r²SCAN+rVV10 run on (001) surface of tetragonal (P42/nmc) ZrO2, indexed on the primitive cell, with water at a chemical potential of -1.0 eV from a free molecule's energy at 0 K, lowest termination found (remark: this method missed its lab check) finished: surface energy = 1.44 J/m²
r²SCAN+rVV10 run on (001) surface of non-polar orthorhombic (Pbcn) HfO2, with water at a chemical potential of -1.0 eV from a free molecule's energy at 0 K, lowest termination found (remark: this method missed its lab check) finished: surface energy = 0.93 J/m²